First-principles data

monoclinic GaInY2Se (Cm) was studied in MS1, where its computed bandgap equals 0.00 eV.